Simulation summary

Within optB88-vdW//r2SCAN+rVV10, H2O adsorbed on a full inhibitor layer of acetic acid (bound by AcOH + OH* → C2H3O2* + H2O; 3.4 per nm²) on amorphous SiO2 with 4.1 OH per nm² (1.45 nm² cell) (remark: r2SCAN+rVV10 missed its lab check on layers' densities and losses; one patch of a glass that a learned potential made; the slab has a lower form) is found to have an energy of molecular adsorption, with negative values meaning bound of -0.61 eV.